First-principles data

Al$_2$SiO$_5$ glass, reaction Al-O + HBr → Al-Br + H-O of one molecule with one Al-O bond, scission of a representative 1.81 Å bond, with 4 O around the attacked aluminum and 3 Al around the leaving oxygen, whose other bonds lie 110° and 115° from it by r²SCAN+rVV10 (remark: this method missed its lab check on reaction energies; a learned potential made the glass; other bonds change too; the search is unsure in glasses with a metal; the attacked bond doesn't fully break; the search may have missed a lower form) -> Δ$_r$G at 25 °C and gas partial pressures of 1 bar each 1.54 eV, Δ$_r$G at 400 °C and gas partial pressures of 1 bar each 2.15 eV, Δ$_r$G at 900 °C and gas partial pressures of 1 bar each 2.93 eV
SiH$_3$SiH$_2$ on IrSi(011) (axes b < a < c), Si termination, precovered with 10.2 F per nm², simulation cell of 1.57 nm² in the surface plane by rev-vdW-DF2 (remark: the surface itself rearranges; the layer rearranges into a lower form than its reference; an adsorbed state may be short-lived; the layer has a lower arrangement that the search missed; the search may have missed a lower arrangement of the layer; may include a further rebuilding of the surface) -> minimum adsorbate–surface Si–Ir distance 2.33 Å, minimum adsorbate–surface H–Ir distance 1.65 Å, max. Si-H bond length (adsorbate) 1.85 Å, Si–Si bond length in the adsorbate 2.37 Å